crystal  symmetry  case  functional  remark  result
La-doped wurtzite Al0.83Sc0.17N with La on 4.17% of cation sites  -  cell and ions relaxed to zero stress, one Al38Sc8La2N48 SQS cell, single ferroelectric domain  HSE06  not checked against measurements  elastic modulus C11 321 GPa; elastic modulus C12 140 GPa; elastic modulus C13 121 GPa; elastic modulus C33 279 GPa; elastic modulus C44 96 GPa
NiAsSe  P213, cubic  structure optimized with r2SCAN  r²SCAN + Boltzmann transport with a constant mean free path  not checked against measurements  orbital magnetoresistance with the field perpendicular to the current (three-axis average, field × mean free path = 100 T nm) 1.1 %; orbital magnetoresistance with the field perpendicular to the current (three-axis average, field × mean free path = 1000 T nm) 40 %; relative resistivity change from orbital motion in a longitudinal magnetic field, averaged over three axes at Bℓ = 100 T nm 0.60 %; relative resistivity change from orbital motion in a longitudinal magnetic field, averaged over three axes at Bℓ = 1000 T nm 23 %
the reaction HCO* → CH* + O* on Si-terminated C49-TiSi2(021) (axes a < c < b)  -  -  optB88-vdW//rev-vdW-DF2  the same calculation in rev-vdW-DF2 missed its lab check  forward barrier E_a,fwd, referenced to the adsorbed reactant 0.31 eV
BSG (Si30B8O72, B:Si = 4:15)  -  reaction Si-O + HF → Si-F + H-O of one molecule with one Si-O bond, one bond selected for low E_TS, r = 1.63 Å, CN(attacked Si) = 4 O, CN(leaving O) = 2 Si, θ(Si–O–Si) = 133°  r²SCAN on r²SCAN+rVV10 geometries  not checked against measurements; the glass is a bond-switching model  relative energy ΔE of the reactant complex (free gas + empty glass = 0) -0.42 eV
NiAl  Pm-3m, cubic  pulled along [100] under a steady isostatic pressure of 8 GPa, otherwise free to deform, stress and strain zeroed after pressurization  RPBE  -  tensile Cauchy stress σ at a strain of 30% 19.6 GPa; tensile Cauchy stress σ at a strain of 32.5% 22.9 GPa; tensile Cauchy stress σ at a strain of 35% 26.3 GPa; tensile Cauchy stress σ at a strain of 37.5% 29.6 GPa
Hf0.5Zr0.5O2:Sn (polar orthorhombic, Pca2_1) with Sn on 6.25% of cation sites and 1.56% of O sites vacant, the vacancies uncompensated  -  0 GPa, one Hf15Zr15Sn2O63 quasirandom supercell, spatially uniform +P to −P switching, tetragonal pathway  r²SCAN  the same calculation in r2SCAN+rVV10 missed its lab check; real films switch at far lower fields  theoretical intrinsic coercivity from the steepest slope of the polarization-reversal path, forward 11.5 MV/cm; intrinsic coercive field from max. dE/dP along the path, backward switching 8.9 MV/cm
free-standing (100) slab of polar orthorhombic (Pca21) HfO2 with 6 cation layers  -  polarization along c, chlorine substituted for oxygen 2:1 on both surfaces, 1 O replaced per surface per 25 Å² cell  r²SCAN+rVV10  not checked against measurements  projection of the mid-slab polar displacement onto its bulk direction, normalized by the bulk magnitude 104 %; magnitude of the in-plane cation–anion polar displacement at the film center 0.299 angstrom; magnitude of the out-of-plane cation off-centering relative to the anions at the slab center 0.000 angstrom
SiC  P63mc, hexagonal  Sn substituting for Si at the (0001) triple Shockley-type stacking fault, (5,3) in Zhdanov notation,, 4H polytype, Zhdanov symbol read towards the Si-terminated face, charge state q = 0  PBEsol on rescaled r²SCAN geometries (VASP)  not checked against measurements  stacking-fault segregation energy (site closest to the fault plane, bulk h-site reference, negative if favorable) 0.040 eV; E_seg (lowest-energy site near the SF vs. bulk h site, negative = bound) -0.002 eV